crystal, symmetry, functional, lowest ω_opt(Γ) (< 0 if imaginary) [1/cm]
ClGeI, Pnma, r2SCAN+rVV10, 28.93